Computed values

crystal  space group  system  functional  remark  surface energy σ [J/m²]  lab value
Zr2CoGa(010) surface  P2_1/m  3.7 Å thick film  r2SCAN  -  1.81  -
Ti2NbIn(110) surface  Fm-3m  9.2 Å thick film  HSE06  doubtful: it includes the strain energy of another functional's geometry  1.84  -
okayamalite (Ca2B2SiO7)  -  (100) slab, 7.1 Å thick film  MACE-MPA-0 (machine-learned potential)  -  0.90  -
VMo2  P21/m  (001) surface, 14.9 Å film  rMS-RPBEl  doubtful: it includes the strain energy of another functional's geometry  2.97  -
Pt3Au(110) surface  Pmmm  4.6 Å thick film  EAM (force field)  -  1.07  -
cadmium(II) oxide(0001) surface  P6_3/m  3.7 Å thick film  PBEsol  -  0.58  CdO (Fm-3m): mean surface energy 0.5 J/m² (rough surface enthalpy from heat of dissolution of powder, heat of solution calorimetry)
ScTiP(001) surface  P4/nmm  14.1 Å thick film  HSE06  doubtful: it includes the strain energy of another functional's geometry  1.26  -
HfTiAg2  P4mm  (110) surface, 4.7 Å film  PBEsol  -  1.70  -